Computed values

amorphous-like RuO2 layer on Ru(0001) with 3.8 surface OH per nm² (modelling Ru's native oxide), HfCl4 adsorbed on a full inhibitor layer of 3-hexyne (bound by hexyne → C6H10*; 0.6 per nm²), 1.57 nm² periodic slab model by r²SCAN+rVV10 (remark: one patch of a glass that a learned potential made) => shortest Cl–Ru distance between the molecule and the surface (Cl in the molecule, Ru in the surface) 2.42 Å, shortest Hf–O distance between the molecule and the surface (Hf in the molecule, O in the surface) 2.02 Å, precursor Hf height relative to the top of the undisturbed layer (highest heavy atom) -1.6 Å, net Bader charge of the adsorbed molecule 0.05 e
clean Ru(0001), TaCl5 adsorbed on a full inhibitor layer of (dimethylamino)trimethylsilane (bound by SiMe3(NMe2) → SiC5H14N* + ½ H2; 1.9 per nm²), less one molecule per cell,, 1.57 nm² periodic slab model by r²SCAN+rVV10 => shortest Cl–Ru distance between the molecule and the surface (Cl in the molecule, Ru in the surface) 2.44 Å, shortest Ta–Ru distance between the molecule and the surface (Ta in the molecule, Ru in the surface) 2.47 Å, precursor Ta height relative to the top of the undisturbed layer (highest heavy atom) -2.4 Å, net Bader charge of the adsorbed molecule -0.95 e